Computed values

| formula | symmetry | theory | result |
|---|---|---|---|
| Fe2Ni7 | P-31m | optB88-vdW | mean density of states in a window of roughly ±0.2 eV centred on EF 0.981 states/eV per atom; DOS spin polarization near EF -68.19 %; maximum site-projected spin moment 2.595 μ_B |
| PdAg3 | P6_3/mmc | r2SCAN+D3(BJ) | mean density of states in a window of roughly ±0.2 eV centred on EF 0.269 states/eV per atom |